Simulation summary

the gas-phase dissociative electron attachment e⁻ + Ta(NtBu)Cl → TaCl + NtBu⁻ was studied in B2GP-PLYP-D3(BJ)//ωB97X-D3(BJ) (remark: not checked against measurements; includes a large, rough spin-orbit shift; a ground state's spin is unsure; spin-contaminated), where its thermochemical threshold energy at 0 K equals 6.05 eV. Within PBE0-D3(BJ)//ωB97X-D3(BJ), the gas-phase dissociative electron attachment e⁻ + Mo(MeCp)(NO) → Mo(MeCp)⁻ + NO (remark: not checked against measurements; a ground state's spin is unsure) is found to have a thermochemical threshold energy at 0 K of 2.63 eV.